Calculated properties

Task: estimate the r2SCAN+rVV10 result for a surface Si atom (bonded to 3 Co and 2 Si, and to C of the adsorbate; 1.4 Å below the adsorbate-free surface's top heavy atom) beside reacted CF (split into C (on Si) and F (on Si)) on CoSi2(111) without adsorbates, its outer trilayer consisting of one Co plane between two Si planes (0.91 nm⁻² coverage) (remark: other products may be lower).
Answer: minimum Si–Co bond length 2.28 Å, max. Si-Co bond distance 2.31 Å, interatomic distance between bonded Si atoms 2.55 Å and surface–adsorbate Si–C bond length 2.00 Å